Calculated properties

Compound & Case & Method & Remark & Initial-state Zn 1s core-level binding energy shift relative to the Zn average in the defect-free film [eV] & Initial-state Zn 1s core-level binding energy shift relative to the same atom in the defect-free structure [eV] \\
\hline
amorphous InGaZnO4 of low density (4.75 g/cm³) & Zn atom (bonded to 4 O; 3.91 Å from the defect) at interstitial H (charge -1; as H on metal; nearest metals Ga at 1.5 Å, Ga at 3.6 Å, Ga at 3.6 Å and Zn at 3.9 Å) & r²SCAN & not checked against measurements; a learned potential made the glass; usually not the lowest form at this charge; without the cell's charged background, about 0.2 eV higher per unit of positive charge; with the core hole its sign may differ & -0.50 & -0.04 \\